At the r²SCAN+rVV10 level, tetrakis(dimethylamido)hafnium adsorbed on a full inhibitor layer of (dimethylamino)trimethylsilane (bound by SiMe3(NMe2) + H* → SiC3H9* + C2H7N; 2.7 per nm²), less one molecule per cell, on amorphous Al2O3 with 7.2 OH/nm² (simulation cell cross-section 1.11 nm²) (remark: not checked against measurements; one patch of a glass that a learned potential made; the slab has a lower form) shows an adsorption energy of the intact molecule, negative when bound of -1.05 eV. According to B2GP-PLYP-D3(BJ)//ωB97X-D3(BJ), the gas-phase dissociative electron attachment e⁻ + CF3Br → CF3 + Br⁻ (remark: not checked against measurements) has a thermochemical threshold at 0 K of -0.38 eV. At the rev-vdW-DF2 level, the reaction Ru(chd)(CO)3* → Ru(chd)(CO)2* + CO* on Ru(0001) precovered with 10.1 H per nm² (1.59 nm² cell, chd: 1,3-cyclohexadiene) (remark: this method missed its lab check on clean surfaces' barriers; the search may have missed a lower arrangement of the layer; no saddle was found on the path) shows an Ea along the proposed path (from the adsorbed reactant) of 0.10 eV, a barrier along the proposed path, relative to the gas-phase reactant of -3.03 eV and a highest energy along the proposed pathway minus the clean-surface value, both relative to the gas phase of 0.51 eV. According to r²SCAN ΔSCF on r²SCAN+rVV10 geometries, a surface Co atom (bonded to 7 Si, and to C of the adsorbate; 0.5 Å below the adsorbate-free surface's top heavy atom) beside intact adsorbed CH2 on adsorbate-free CoSi2(111) cut to expose an intact Si-Co-Si sandwich layer (areal coverage of 0.91 per square nanometer) (remark: its lab check passed, but had no case like this) has a ΔBE(Co 2p3/2) vs. the substrate peak of -0.17 eV, an initial-state term of ΔEB(Co 2p3/2) relative to the substrate line of -0.04 eV and a final-state (screening) contribution to the Co 2p3/2 binding energy shift from the substrate line of -0.13 eV. At the DFT (PBEsol) level, Cu_{Si} in 3C-silicon carbide in F-43m (neutral charge state, spin magnetic moment 3 μB) (remark: from a small supercell, whose images affect the defect strongly) shows a Cu–C distance to the 4 nearest C neighbors of 1.99 Å and a spring constant along the Cu–C axis for each of the 4 nearest C atoms of 4.9 eV/Å². At the DFT (PBEsol) level, Pt in Fm-3m (in tension along [110], other stresses relaxed) (remark: sensitive to the electronic smearing) shows a true stress σ at a tensile strain of 7.5% of 1.52 GPa. At the DFT (r2SCAN) level, the 8 O atoms (those within 4 Å of the defect) at interstitial H (charge -1; as H on metal; nearest metals In at 1.7 Å, Zn at 3.2 Å, Ga at 3.4 Å, Ga at 3.7 Å and Zn at 3.8 Å) in a-InGaZnO4 at a low density of 4.75 g/cm³ (remark: not checked against measurements; a learned potential made the glass; usually not the lowest form at this charge; without the cell's charged background, about 0.2 eV higher per unit of positive charge) shows a mean O 1s ΔBE (initial state, same atoms, defective minus defect-free) of -0.22 eV. At the TASK on r²SCAN geometries level, Cd-doped GaAs (F-43m, 8.1×10²⁰ cm⁻³, 3.7% of Ga sites substituted) (periodic dopants in the neutral charge state, lattice vectors of the r2SCAN-relaxed undoped host, spin-orbit effects omitted) (remark: the same calculation in HSE06 missed its lab check) shows a blue shift of the absorption edge of 0.340 eV, a hole optical effective mass of 0.422 m0 and a bare plasma frequency ωp of 1.63 eV. At the DD-PBE0 on HSE06 geometries level, Fe_{Hf} in ordered Hf0.5Zr0.5O2 in Pc (polar orthorhombic phase, Hf and Zr in alternate (001) planes, charge 0, spin 3, about C1 symmetry, nucleus: O with 1 Fe at 2.07 Å, 1 Hf at 2.11 Å and 2 Zr at 2.13 to 2.25 Å, 2.07 Å from the atom with the most spin) (remark: a lower, rearranged state exists) shows a ¹⁷O hyperfine coupling (Axx + Ayy + Azz)/3 of -8.69 MHz, an electron–nuclear dipolar coupling constant T for ¹⁷O (A∥ = A_iso + 2T) of -2.86 MHz, a ¹⁷O quadrupole coupling constant of -0.90 MHz and an atomic spin population (Voronoi partitioning) of 0.106 electrons. At the r²SCAN ΔSCF on r²SCAN+rVV10 geometries level, a C atom (in a molecule with no bond to the surface; bonded to H, O and 2 C) of intact adsorbed iPrOH on amorphous SiO2 with 4.1 OH groups/nm² (areal coverage of 0.69 per square nanometer) (remark: not checked against measurements; one small patch, and a learned potential made the glass; the surface is metastable, as it has a lower form) shows a core-level C 1s binding-energy shift (relative to C bonded to H, O and 2 C in gaseous iPrOH) of -0.19 eV, an initial-state part of the C 1s shift (relative to C bonded to H, O and 2 C in gaseous iPrOH) of 0.58 eV and a final-state (screening) part of the C 1s shift (relative to C bonded to H, O and 2 C in gaseous iPrOH) of -0.77 eV. According to r²SCAN+rVV10, an unsupported 8-cation-layer (001) slab cleaved from ferroelectric o-ZrO2 (Pca21) (polar axis along c, uptake of 2 H2O per face per 27 Å² cell, face polarity as cut) (remark: not checked against measurements; the film left that phase as it relaxed, and what it became depends on the search) has an interlayer separation Δz between cation planes 7 and 8 (plane 1 at the positive polar surface) of 2.833 Å. At the rev-vdW-DF2 level, SiH3 adsorbed on Ir(111) (remark: some starts fell apart, so it may be short-lived) shows a q_Bader(ads) of 0.43 e, a ΔWF on adsorption, 1.03 nm² per adsorbate of -0.03 eV and a highest harmonic wavenumber of the adsorbate of 2111 1/cm. According to PBE0-D3(BJ)//ωB97X-D3(BJ), the gas-phase dissociation ZrF2(NMe2) → ZrF(NMe2) + F (remark: not checked against measurements; a ground state's spin is unsure) has a bond strength (BDE, 0 K) of 6.86 eV. According to hybrid DFT (HSE06), La-doped tetragonal (P42/nmc) ZrO2 with La on 6.25% of cation sites and compensating vacancies on 1.56% of O sites (relaxed lattice parameters and positions (zero stress), one Zr30La2O63 SQS, no configurational averaging) (remark: not checked against measurements; the tetragonal cell is distorted, and is tetragonal only on average) has a shortest pseudocubic lattice parameter of 5.115 Å, an intermediate pseudocubic lattice parameter of 5.119 Å and a longest pseudocubic lattice constant of 5.231 Å. According to rev-vdW-DF2, adsorbed NO on bare Ta(110) (molecular adsorption, coverage 0.81 nm⁻²) (remark: at best metastable, as a reacted form is lower in r2SCAN+rVV10) has a min. d(N–Ta), adsorbate N to surface Ta of 2.03 Å. According to rev-vdW-DF2 on r²SCAN+rVV10 geometries, the reaction Al-N + HF → Al-F + H-N of one molecule with one Al-N bond in non-crystalline AlN (at one 1.86 Å bond picked for a low product, with the attacked Al bonded to 4 N, and the leaving N to 4 Al at angles of 94°, 101° and 139° to the bond) (remark: the same calculation in r2SCAN+rVV10 missed its lab check on reaction energies; a learned potential made the glass; other bonds change too; the search is unsure in glasses with a metal; the molecule falls apart with no barrier; the attacked bond doesn't fully break) has a reaction energy relative to the gas-phase molecule and the pristine glass (negative = exothermic) of -2.23 eV.